Calculated properties

r²SCAN + one-dimensional multiphonon theory with HSE06 coupling run on zinc-blende GaAs, Tc at the Ga position, total magnetization (μB): 1 for q = +1, 0 for q = 0 (remark: other routes probably dominate; such values missed their lab check badly, and real capture can be far faster) finished: direct nonradiative multiphonon hole capture cross section at T = 300 K, initial charge state 0 = 6.7e-18 cm²